- K2Sn2Si2O7 (P-3m1): r²SCAN F_vib including zero-point energy at 50 K 71 meV/atom, F_vib including zero-point energy at 100 K 69 meV/atom, F_vib including zero-point energy at 200 K 57 meV/atom, F_vib including zero-point energy at 298 K 38 meV/atom, F_vib including zero-point energy at 600 K -56 meV/atom, F_vib including zero-point energy at 1000 K -234 meV/atom
- In3Al5O12 (Ia-3d): r²SCAN F_vib including zero-point energy at 50 K 79 meV/atom, F_vib including zero-point energy at 100 K 78 meV/atom, F_vib including zero-point energy at 200 K 72 meV/atom, F_vib including zero-point energy at 298 K 58 meV/atom, F_vib including zero-point energy at 600 K -15 meV/atom, F_vib including zero-point energy at 1000 K -166 meV/atom
- Ca₁₀V₃O₂₄P₃F₂ (P6̄, no. 174): r²SCAN F_vib including zero-point energy at 50 K 74 meV/atom, F_vib including zero-point energy at 100 K 73 meV/atom, F_vib including zero-point energy at 200 K 63 meV/atom, F_vib including zero-point energy at 298 K 46 meV/atom, F_vib including zero-point energy at 600 K -40 meV/atom, F_vib including zero-point energy at 1000 K -208 meV/atom
- BaMoB₂O₆ (P1̄, no. 2): r2SCAN+U F_vib including zero-point energy at 50 K 93 meV/atom, F_vib including zero-point energy at 100 K 91 meV/atom, F_vib including zero-point energy at 200 K 81 meV/atom, F_vib including zero-point energy at 298 K 65 meV/atom, F_vib including zero-point energy at 600 K -15 meV/atom, F_vib including zero-point energy at 1000 K -172 meV/atom
- Mo2FeB2 (P4/mbm): r²SCAN F_vib including zero-point energy at 50 K 67 meV/atom, F_vib including zero-point energy at 100 K 66 meV/atom, F_vib including zero-point energy at 200 K 58 meV/atom, F_vib including zero-point energy at 298 K 44 meV/atom, F_vib including zero-point energy at 600 K -38 meV/atom, F_vib including zero-point energy at 1000 K -201 meV/atom
- MgS (R3m): r²SCAN F_vib including zero-point energy at 50 K 46 meV/atom, F_vib including zero-point energy at 100 K 44 meV/atom, F_vib including zero-point energy at 200 K 32 meV/atom, F_vib including zero-point energy at 298 K 10 meV/atom, F_vib including zero-point energy at 600 K -96 meV/atom, F_vib including zero-point energy at 1000 K -295 meV/atom
- CuAlZrS4 (Imma): r²SCAN F_vib including zero-point energy at 50 K 41 meV/atom, F_vib including zero-point energy at 100 K 38 meV/atom, F_vib including zero-point energy at 200 K 23 meV/atom, F_vib including zero-point energy at 298 K -1 meV/atom, F_vib including zero-point energy at 600 K -117 meV/atom, F_vib including zero-point energy at 1000 K -330 meV/atom
- Ru-1212 (RuCu₂GdSr₂O₈) (P4/mbm, no. 127): r²SCAN F_vib including zero-point energy at 50 K 54 meV/atom, F_vib including zero-point energy at 100 K 52 meV/atom, F_vib including zero-point energy at 200 K 41 meV/atom, F_vib including zero-point energy at 298 K 21 meV/atom, F_vib including zero-point energy at 600 K -79 meV/atom, F_vib including zero-point energy at 1000 K -268 meV/atom
- NiAc₂O₄ (I4/mmm, no. 139): r2SCAN+U F_vib including zero-point energy at 50 K 47 meV/atom, F_vib including zero-point energy at 100 K 44 meV/atom, F_vib including zero-point energy at 200 K 29 meV/atom, F_vib including zero-point energy at 298 K 5 meV/atom, F_vib including zero-point energy at 600 K -108 meV/atom, F_vib including zero-point energy at 1000 K -316 meV/atom
- PuB₂H₈ (R3̄m, no. 166): r²SCAN F_vib including zero-point energy at 50 K 195 meV/atom, F_vib including zero-point energy at 100 K 194 meV/atom, F_vib including zero-point energy at 200 K 188 meV/atom, F_vib including zero-point energy at 298 K 178 meV/atom, F_vib including zero-point energy at 600 K 128 meV/atom, F_vib including zero-point energy at 1000 K 24 meV/atom
- KNO₂ (Cm, no. 8): r²SCAN F_vib including zero-point energy at 50 K 69 meV/atom, F_vib including zero-point energy at 100 K 65 meV/atom, F_vib including zero-point energy at 200 K 45 meV/atom, F_vib including zero-point energy at 298 K 17 meV/atom, F_vib including zero-point energy at 600 K -106 meV/atom, F_vib including zero-point energy at 1000 K -322 meV/atom
- PtAgF₆ (P1̄, no. 2): r²SCAN F_vib including zero-point energy at 50 K 51 meV/atom, F_vib including zero-point energy at 100 K 48 meV/atom, F_vib including zero-point energy at 200 K 33 meV/atom, F_vib including zero-point energy at 298 K 9 meV/atom, F_vib including zero-point energy at 600 K -102 meV/atom, F_vib including zero-point energy at 1000 K -306 meV/atom